* elpasolite Cs2KAlF6 in Fm-3m, gap: HSE06, wavelength: 193, thickness: 500: r2SCAN with independent particles and HSE06's gap, at 193 nm refractive index at 193 nm, if that lies below the direct gap 1.56, birefringence at 193 nm, if that lies below the direct gap 0.000